Computed values

Compound  System  Functional  Remark  Result
monoclinic HfO2(-111) surface, hydroxylated to 2.3 terminal OH nm⁻² and 2.3 bridging OH nm⁻², with 2.3 H2O nm⁻²  reaction O-H* + SiH3(NiPr2) → O-SiH3* + HNiPr2 (first ligand exchange), surface cell area 1.31 nm²  r2SCAN+rVV10  -  Bader charge of the reacting O atom at the transition state -1.33 e; Bader charge of the reacting H atom at the transition state 0.57 e; Bader charge of the reacting Si atom at the transition state 3.01 e; Bader charge of the reacting N atom at the transition state -1.38 e
OH-terminated α-cristobalite SiO2(101) with 4.9 OH nm⁻² as single silanols  reaction O-H* + Ge2H6 → O-GeH3* + GeH4 (first ligand exchange; GeH3 = germyl), 1.63 nm² surface cell  r2SCAN+rVV10  charges from the smooth valence density  Bader charge of the reacting O atom at the transition state -1.48 e; Bader charge of the reacting H atom at the transition state 0.62 e